First-principles data

lone molybdenum atom on a free-standing one-layer 1H-MoS2 membrane with one vacant S column (two S atoms missing), relaxed adsorption geometry by r2SCAN+rVV10 (remark: this method missed its lab check) => atom-to-midplane distance of the sheet 1.86 Å
clean Ta(110) single-crystal surface, ordered monolayer of the thiol C4H10S (R-SH → RS* + ½ H2, R = butyl), 1-molecule cell, 4.35 molecules/nm² by BEEF-vdW on rev-vdW-DF2 geometries (remark: this kind of calculation missed its lab check; such changes were mostly too negative) => ΔWF upon coating -2.34 eV
reaction cymene* → cyclo[C(C(CH3)2)CHCHC(CH3)CHCH]* + H* on Ru(0001), cymene: p-cymene by rev-vdW-DF2 (remark: not checked against measurements) => ΔrE for separately adsorbed species -0.65 eV
gaseous InMe2(NMe2)⁺, doublet, cation of: (dimethylamido)dimethylindium by ωB97X-D3(BJ) => center-to-ligand In-C separation 2.098 Å, d(In–N) 2.294 Å, angle between two In–C bonds 156 deg, C–In–N angle 102 deg
O dangling bond (backed by three Hf) with added H near the interface of amorphous HfO2 on monolayer MoS2, d_int = 2.0 Å (in a-HfO2, from interface #1) by HISS (remark: one site in one model; shallow levels aren't counted; a lower structure may be missing) => stable charge state q for all Fermi levels in the gap of the MoS2 monolayer 0.00 e
HfC (hafnium carbide) (Fm-3m, no. 225), Cu impurity, rich limits from the elemental reference phases or the onset of spontaneous vacancy formation, neglecting secondary compound phases by optB86b-vdW on r2SCAN geometries (remark: the same calculation in r2SCAN missed its lab check) => Hf-rich equilibrium activation enthalpy of diffusion via V_C, with its most stable site as the zero of energy 3.31 eV, C-rich equilibrium activation enthalpy of diffusion via V_C, with its most stable site as the zero of energy 4.73 eV
bare RuAl(110), surface Ru atom (bonded to 6 Al and 4 Ru, and to Zn of the adsorbate; level with the adsorbate-free surface's top heavy atom; one of 2 alike) beside reacted ZnEt2 (split into C2H5Zn (on Ru) and C2H5 (on Ru)), coverage 1.00 per nm² by r2SCAN ΔSCF on r2SCAN+rVV10 geometries (remark: its lab check passed, but had no case like this; its calibration, in a metal, may not carry over; other products may be lower) => Ru 3d5/2 XPS peak position on a Fermi-referenced binding-energy scale calibrated with one measured line 278.52 eV
H2O2 on the Ti-ended clean TiN(111) slab, coverage 1.08 per nm², reacted: split into 2 × OH (on Ti), 1 O-O bond opened by RPBE (remark: the slab's magnetism is unchecked) => length of the shortest adsorbate-to-surface O-Ti bond 2.15 Å
glassy ZrO2, reaction Zr-O + HCl → Zr-Cl + H-O of one molecule with one Zr-O bond, a single typical 2.18 Å bond between the attacked Zr (bound to 7 O) and the leaving O (bound to 3 Zr, angles to the bond 102° and 103°) by r2SCAN on r2SCAN+rVV10 geometries (remark: the same calculation in r2SCAN+rVV10 missed its lab check on reaction energies; a learned potential made the glass; other bonds change too; the search is unsure in glasses with a metal; the molecule splits at another bond first; the attacked bond doesn't fully break) => energy change on reaction, starting from the free gas and the gas-free glass (negative when favoured) 1.36 eV
Ir(111), with a quarter layer of O in fcc hollows (2×2), Ru atom (bonded to 4 O) of intact adsorbed RuO4, coverage 0.98 per nm² by r2SCAN on r2SCAN+rVV10 geometries (remark: a bond of the surface opens) => Ru Bader charge (ground state) 1.85 e, Bader charge on Ru in the core-hole state, including the charge of the hole 1.37 e, adsorbate Bader electron gain in the core-hole state (overstates charge transfer) 1.14
gas-phase reaction AlMe2Cl + H2O → AlMe2(OH) + HCl by r2SCAN-D4//ωB97M-V (remark: not checked against measurements; the saddle lies below the separated products; the reactants first form a complex; the barrier from the reactants' complex may be much higher) => apparent enthalpy barrier of the single step at 298 K, relative to infinitely separated reactants -11.0 kJ mol⁻¹
clean m-HfO2(-111), O atom (bonded to C, and to Hf of the surface; O-C 1.17 Å, O-surface Hf 2.48 Å; one of 2 alike) of intact adsorbed Mo(CO)6, 0.76 nm⁻² coverage by HSE06 ΔSCF on r2SCAN+rVV10 geometries (remark: its lab check passed, but had no case like this) => O 1s binding energy (referenced to the vacuum level of the adsorbate-free surface, calibrated to one measured line) 538.06 eV, O 1s binding energy shift relative to the substrate peak 2.57 eV
Ir2ZnB2 (I4/mmm, no. 139), r2SCAN-optimized geometry by LAK + Boltzmann transport with a constant mean free path (remark: the same calculation in r2SCAN missed its lab check; so anisotropic that a polycrystal's value can lie far from the mean) => ordinary Hall effect (OHE) coefficient in a weak a-axis magnetic field at 295 K (negative for electrons) 22.3 ×10⁻¹⁰ m³/C, low-field ordinary RH (295 K, H ∥ c) -6.37 ×10⁻¹⁰ m³/C, 295 K ordinary Hall coeff. (low field, avg. over directions, − for electrons, + for holes) 12.8 ×10⁻¹⁰ m³/C
cleavage of hydrogen from surface-bound HN(CH3)2, with N(CH3)2 and H both staying adsorbed, on Al3Ti(110) terminated by aluminum by harmonic transition-state theory on RPBE//rev-vdW-DF2 => 200 °C forward rate constant, log10(k/s⁻¹) 2.0, 300 °C forward rate constant, log10(k/s⁻¹) 4.0, 400 °C forward rate constant, log10(k/s⁻¹) 5.4, base-10 logarithm of the per-site reverse rate constant in s⁻¹ at 300 °C and unit coverages 4.4, base-10 logarithm of the reactive sticking coefficient at 300 °C -9.0
AlSb (aluminum antimonide), arsenic at the aluminum position (As_Al), neutral charge state by HSE06 (partly with r2SCAN force constants) + T-matrix and Boltzmann transport (remark: the same calculation in r2SCAN missed its lab check; from a small supercell, whose images affect the defect strongly) => concentration of defects at which the phonon thermal conductivity at 300 K falls by 10% 2e+18 cm^-3, concentration of defects at which the phonon thermal conductivity at 300 K falls by 50% 3e+19 cm^-3
W_4/hydroxylated α-Al2O3(0001) with 15.3 μ-OH per nm², most stable structure located, not reacted with the substrate by rev-vdW-DF2 (remark: the same calculation in r2SCAN+rVV10 missed its lab check; may include a change of the surface itself; rests on an intact structure that is metastable against reacting with the surface) => energy released per atom when isolated adatoms aggregate into the cluster (positive if exothermic) 3.50 eV, single-atom removal energy, referenced to an isolated adatom on the surface 4.88 eV, energy per metal atom referenced to the bulk phase of the metal 3.97 eV, per-atom atomization energy of the supported cluster, to free atoms and the bare surface 4.77 eV, binding energy relative to separate adsorbed clusters of 2 and 2 atoms (positive if bound) 5.60 eV
bare Rh(111), reaction HfCl4 → HfCl3* + Cl* (dissociative adsorption), 0.99 nm² cell by r2SCAN+rVV10 (remark: r2SCAN+rVV10's magnetism here may be an artefact) => QTAIM (Bader) charge of the reacting Rh atom at the transition state -0.08 e, QTAIM (Bader) charge of the reacting Hf atom at the transition state 2.12 e, QTAIM (Bader) charge of the reacting Cl atom at the transition state -0.49 e
intermediate of the gas-phase silylation Rh(EtCp)(chd) + SiH4 → Rh(SiH3)(chd) + EtCpH, singlet, whose only reacting bonds are the old Rh-C and the new Rh-Si; EtCpH: 1-ethylcyclopentadiene, chd: 1,3-cyclohexadiene by ωB97X-D3(BJ) => entropy minus the summed entropies of the isolated reactants, all at 1 bar and 298 K -153.4 J/(mol K), additional inter-reactant Rh–H bond distance 1.55 Å, Mayer bond order for the additional inter-reactant Rh-H bond 0.72, Hirshfeld partial charge summed over the first reactant's atoms 0.20 e
interstitial molecular N2 in amorphous gallium zinc oxide (Ga:Zn = 5:1), cavity-adjacent site, molecular η¹-N2 when q = 0, terminal N not metal-coordinated, bound N at r(Ga–N) = 2.27 Å, EC − EF = 0, relative to N2(g) by DD-PBE0 (remark: a learned potential made the glass; not checked against measurements; without dispersion; one site in one model) => defect formation energy E^f[X^q] for q = 0 1.17 eV
normal Zn-O bond near the interface of a-HfO2 on a-InGaZn4O7, 1.9 Å into the amorphous InGaZn4O7 from interface 2, total charge 0, reaction: among the atoms of Zn-O + HF, a step that breaks Zn-O, Zn-F, O-Hf, Hf-O and O-H and forms Zn-F, O-Hf, O-H and Hf-O by RPBE (remark: one path at one site in one model; a more direct path may be much lower; may include a change elsewhere in the stack; an end point may not be fully relaxed; not checked against measurements) => energy barrier from the initial state to the transition state 1.12 eV, reverse activation energy 0.74 eV
clean (110) facet of W, HfCl4 adsorbed on a full inhibitor layer of methanethiol (bound by MeSH → CH3S* + ½ H2; 8.1 per nm²), less one molecule per cell,, in-plane cell area 1.48 nm² by transition-state theory on optB88-vdW//r2SCAN+rVV10 (remark: not checked against measurements; the reference layer relaxed to a lower form; with estimated vibrations) => 150 °C rate constant for desorption as the intact molecule, as log10(k/s⁻¹) 11.5, 250 °C rate constant for desorption as the intact molecule, as log10(k/s⁻¹) 12.5
amorphous InGaZnO4 of low density (5.24 g/cm³), O atom (neighbours Zn at 2.04 Å (which has 4 O), In at 2.08 Å (5 O), In at 2.14 Å (5 O), In at 2.16 Å (6 O)), defect-free, quenched sample 4, 1 eV broadening, energy scale calibrated to ZnO's measured peak by LAK with a full core hole on r2SCAN geometries (remark: not checked against measurements; a learned potential made the glass) => peak absorption cross section at the oxygen K edge (1st peak out of 2) 0.98 Mb, O K-edge XAS intensity at the top of peak 2 of 2 (as a cross section) 0.83 Mb
wurtzite GaN (P63mc), vacancy of N next to interstitial H, charge +1, spin 1/2, about Cs symmetry, nucleus: Ga with 3 N at 1.91 to 1.95 Å, with the most spin, mean of 2 alike by hybrid DFT (HSE06) (remark: this charge is never the stable one) => CQ(⁶⁹Ga) 51.6 MHz, nuclear quadrupole coupling asymmetry η 0.27, integrated spin magnetization in the atom's Voronoi volume 0.221 electrons, net s-electron spin within the atom's projector augmented-wave sphere 0.041 electrons, p-orbital spin population in the atom's PAW sphere 0.081 electrons, d-projected spin magnetization within the atom's PAW sphere 0.009 electrons
an isolated pair of neutral Na and Y atoms, lowest electronic state found, positive if the Y end is positive by scalar-relativistic r2SCAN => dipole moment at a separation of 1.1 Å 1.34 D, dipole moment at a separation of 1.2 Å 1.12 D, dipole moment at a separation of 1.3 Å 0.94 D, dipole moment at a separation of 1.4 Å 0.84 D, dipole moment at a separation of 1.5 Å 0.69 D, dipole moment at a separation of 1.6 Å 0.16 D
hydroxylated wurtzite ZnO(0001) (5.6 bridging OH per nm²) with adsorbed CH4, molecularly adsorbed at 0.92 per nm² by ωB97M-V//r2SCAN+rVV10 (remark: not checked against measurements; the slab has an unscreened polarization field) => adsorption energy (negative if bound) -0.24 eV
cubic boron nitride, fluorine at the nitrogen position (F_N) by G0W0 from r2SCAN + r2SCAN relaxation energies (remark: the host's gap may be too narrow; not converged with the cell's size; not checked against measurements) => (+2/+1) level relative to the valence band maximum 4.42 eV, (+1/0) level relative to the valence band maximum 5.29 eV
rutile titanium dioxide (P4_2/mnm, no. 136), complex of an oxygen monovacancy and hydrogen at an interstitial site (V_O–H_i), charge +1, C2v symmetry, local vibrational mode: the 2nd highest of 2 by RPBE at r2SCAN's lattice (remark: the perfect host has unstable modes in r2SCAN; the H fills the vacancy) => vibrational wavenumber in the harmonic approximation using a cell with 78 sites and a single k point 982 cm^-1
rutile TiO2 codoped with 2 Al_Ti and 1 Mo_Ti per 8 f.u., lowest-energy config. found, stress = 0, s.g. Imm2, ideal-rutile axes a ≤ b by PBEsol on r2SCAN+rVV10 geometries (remark: not checked against measurements) => average Born effective charge of Ti along the a axis 5.23 e, ⟨Z*bb⟩ of Ti 5.23 e, mean Born effective charge Z*cc of Ti 6.57 e, average Born effective charge of Al along the a axis 3.43 e, ⟨Z*bb⟩ of Al 3.43 e, mean Born effective charge Z*cc of Al 4.04 e
gas-phase reaction Rh(MeCp)(CO)2 + NH3 → Rh(NH2)(CO)2 + MeCpH by transition-state theory on PBE0-D3(BJ) (remark: not checked against measurements; the saddle lies below the separated products; the barrier from the reactants' complex may be much higher) => lg(k′/s⁻¹) at 200 °C and 100 Pa coreactant partial pressure, pseudo-first-order -10.9, lg(k′/s⁻¹) at 300 °C and 100 Pa coreactant partial pressure, pseudo-first-order -8.3, lg(k′/s⁻¹) at 400 °C and 100 Pa coreactant partial pressure, pseudo-first-order -6.7
ZnSe (zinc selenide), germanium at the zinc position (Ge_Zn) by DFT (r2SCAN) => minimum Ge–Se interatomic distance in charge state +2 2.40 Å, Ge displacement from the ideal lattice site, charge state +2 0.01 Å
the reaction SiH2CH3* → SiHCH3* + H* on Si-terminated MnP-type RhSi(011) (axes b < a < c) by harmonic transition-state theory on rev-vdW-DF2 (remark: this method missed its lab check on barriers) => 200 °C forward rate constant, log10(k/s⁻¹) 11.3, 300 °C forward rate constant, log10(k/s⁻¹) 11.6, 400 °C forward rate constant, log10(k/s⁻¹) 11.8, base-10 logarithm of the per-site reverse rate constant in s⁻¹ at 300 °C and unit coverages 10.5
amorphous SiO2 film surface with an areal OH density of 4.1/nm², tricarbonyl(1,3-cyclohexadiene)ruthenium adsorbed on a full inhibitor layer of bis(dimethylamino)dimethylsilane (bound by SiMe2(NMe2)2 + H* → SiC4H12N* + C2H7N; 2.1 per nm²), less one molecule per cell,, in-plane cell area 1.45 nm² by transition-state theory on r2SCAN+rVV10 (remark: not checked against measurements; one patch of a glass that a learned potential made; the reference layer relaxed to a lower form; the slab has a lower form; with estimated vibrations) => Arrhenius activation energy of molecular desorption at 250 °C 0.60 eV, log10(A_des / s⁻¹) for molecular desorption at 250 °C 18.1, 150 °C rate constant for desorption as the intact molecule, as log10(k/s⁻¹) 10.9, 250 °C rate constant for desorption as the intact molecule, as log10(k/s⁻¹) 12.3